Calculated properties

the first transition state in the aqueous cleavage of the Si-F bond of Si(OH)3-F by acid hydrolysis with H3O⁺, 2 further explicit waters, etchant at 1 mol/L, associative path; at this point: Si-O forms | B3LYP-D4/C-PCM | Si–F_LG distance (LG: leaving group): 1.641 Å | magnitude of the imaginary frequency ν‡: 95 cm⁻¹ | d(Si–O) of the forming bond: 2.212 Å | angle of the bond being formed to the leaving-group bond: 180 deg
transition state for the gas-phase protolysis reaction SiF(OCH$_3$)$_3$ + CH$_3$OH → Si(OCH$_3$)$_4$ + HF, singlet-state reaction | ωB97X-D3(BJ) | Si-F distance (breaking bond): 2.06 Å | breaking-bond Si-F MBO: 0.47 | H-O distance (breaking bond): 1.10 Å | breaking-bond H-O MBO: 0.61 | bond-forming Si···O distance: 1.78 Å | Mayer bond order of the developing silicon–oxygen bond: 0.80
gas-phase formation of SiH$_2$F$_2$ and AlH$_2$F from SiHF$_3$ and AlH$_3$ via ligand exchange | ωB97X-D3(BJ) | Si–F bond distance (reacting bond, first reactant): 1.58 Å | MBO of the reacting Si–F bond in reactant 1: 1.16 | atomic charge of Si in the first reactant from Hirshfeld population analysis: 0.61 e | length of the reacting Al–H bond in the second reactant: 1.59 Å | MBO(Al–H) for the reacting bond in the second reactant: 0.95 | Hirshfeld (stockholder) charge of aluminum in the second reactant: 0.49 e